Al(CH3CH(CH2)CH3)2I adsorbed on Al/Cu-terminated θ-CuAl2(101) was studied in detailed balance with unit sticking on optB88-vdW//rev-vdW-DF2 (remark: the same calculation in rev-vdW-DF2 missed its lab check on binding energies; some starts fell apart, so it may be short-lived), where its log10 of the desorption rate constant in s⁻¹ (200 °C) equals 1.9, its log10 of the desorption rate constant in s⁻¹ (300 °C) equals 4.7 and its log10 of the desorption rate constant in s⁻¹ (400 °C) equals 6.7.
CH3CHCHN(CH3)CH3 adsorbate on Ni2Al3(10-11), Al-terminated was studied in detailed balance with unit sticking on RPBE//rev-vdW-DF2 (remark: the same calculation in rev-vdW-DF2 missed its lab check on binding energies), where its log10 of the desorption rate constant in s⁻¹ (200 °C) equals 10.0, its log10 of the desorption rate constant in s⁻¹ (300 °C) equals 11.7 and its log10 of the desorption rate constant in s⁻¹ (400 °C) equals 12.8.